First-principles data

Formula; System; Functional; Attractive force drawing MoF₂ back to the surface after 14.84 fs [eV/Å]; Attractive force drawing MoF₂ back to the surface after 30.23 fs [eV/Å]; Attractive force drawing MoF₂ back to the surface after 50.04 fs [eV/Å]; Attractive force drawing MoF₂ back to the surface after 69.48 fs [eV/Å]; Attractive force drawing MoF₂ back to the surface after 95.64 fs [eV/Å]; Attractive force drawing MoF₂ back to the surface after 125.06 fs [eV/Å]
initially bare Mo(110), then modified (added F: 4.8 per nm²); recoil ejection of MoF2 from the surface, kick along the outward normal to the group MoF2 as a whole with ligands that it shared with its neighbours, which has 10 Mo-Mo and 4 F-Mo bonds to the surface and whose Mo lies 1.37 Å below the highest atom, 0.84 nm² cell at 0 K, one trajectory after a recoil of 10.04 eV; r2SCAN molecular dynamics; 5.30; 4.29; 2.12; 2.14; 1.62; 1.21